Computed values

Crystal  System  Theory  Remark  Quadrupole coupling C_Q of ²H [MHz]  Field-gradient asymmetry η
amorphous InGaZnO4 of low density (5.53 g/cm³)  H atom (neighbours Zn at 1.82 Å (which has 3 O), In at 1.90 Å (4 O); nearest O at 2.58 and 2.73 Å) at an O vacancy holding one H (charge +1; as H on metal; the missing O was bonded to 1 In, 1 Ga and 1 Zn; nearest metals Zn at 1.9 Å, In at 2.1 Å, Ga at 2.7 Å, Zn at 3.4 Å and Zn at 3.4 Å)  r2SCAN  such values missed their lab check, which had only other elements; a learned potential made the glass; includes a lasting rearrangement of the glass  0.049  0.25